| formula | symmetry | case | method | remark | result | expt. |
|---|---|---|---|---|---|---|
| clean CoSi₂(111) surface with Si–Co–Si trilayer termination | - | surface Si atom (bonded to 3 Co, and to N of the adsorbate; 0.1 Å above the adsorbate-free surface's top heavy atom) beside intact adsorbed SiH3(NEt2), 0.91 nm⁻² coverage | r2SCAN+rVV10 | at best metastable, as a reacted form is lower | d_min(Si–Co) 2.29 Å; maximum bond distance r_max(Si–Co) 2.32 Å; substrate–adsorbate bond distance d(Si–N) 2.07 Å | - |
| gas-phase reaction Y(hmds)3 → Y(hmds)2 + hmds | - | hmds: bis(trimethylsilyl)amido | PBE0-D3(BJ) | not checked against measurements; the functionals disagree widely | bond dissociation enthalpy (BDE) at 298 K 493.0 kJ/mol; reaction entropy ΔS_r (298 K, 1 bar) 257 J/(mol K) | - |
| quartz (SiO₂) | P3₂21 | Hg-for-Si substitution, net magnetization 1 μB (q = -1), 0 μB (q = -2), metastable geometry for q = -2 | r2SCAN | from an extrapolated curve; such barriers missed their lab check, and real ones can be far lower | classical barrier to hole trapping by the defect in charge state -2, from configuration-coordinate curves 2.45 eV | - |
| CF₂C(O)O adsorbate on Ir(111) | - | - | rev-vdW-DF2 | this method missed its lab check | formation energy relative to H₂O(g), CH₄(g), HF(g) and H₂(g) 3.99 eV | - |
| AlNi | Pm3̄m | step along [011] on the Al-terminated (100) surface, unreconstructed, one layer high, from the vicinal (6 -1 1) surface with terraces 12.2 Å wide, third lowest-energy edge termination in PBEsol at midway chemical potentials, whose least coordinated atom is Al with 4 neighbours, with 1 more Al atom per period than the crystal and its terraces would have | PBEsol | - | reduction in step energy per period due to relaxation 137 meV; number of extra broken bonds per step period relative to the terraces (2.98 Å cutoff) 12; period along the step edge 4.05 Å; height of the surface step 2.86 Å | - |
| the gas-phase dissociative ionization e⁻ + SnCl4(NHMe2) → SnCl4 + HNMe2⁺ + 2 e⁻ | - | - | B2GP-PLYP-D3(BJ)//ωB97X-D3(BJ) | not checked against measurements | reaction threshold energy from thermochemistry at 0 K 9.07 eV | - |
| Cl impurity at the Sigma 3 (111) symmetric tilt boundary about [11̄0] in bcc Mo | - | solute coverage of one atom per 0.69 nm² | PBEsol | only its sign in r2SCAN was checked against measurements | Rice-Wang embrittlement energy per solute atom, signed negative for embrittlers and positive for cohesion enhancers, solute not redistributed after cleavage -3.48 eV | - |
| Ni2Si | Pnma | (110) surface, outer planes as cut: Si/Si/Ni/Ni at depths of 0.0/0.2/0.4/0.7 Å, axes: 5.0 × 3.7 × 7.0 Å | r2SCAN+rVV10//rev-vdW-DF2 | not checked against measurements | work function φ 5.0 eV | Ni2Si (Pnma): work function 4.9 eV |